| compound | space group | functional | net spin moment [Bohr magnetons per atom] |
|---|---|---|---|
| molybdenum platinum selenide Mo3PtSe8 | R-3, #148 | DFT (LDA) | 0.26 |
| V2AlZn5 intermetallic | C222, #21 | DFT (LDA) | 0.44 |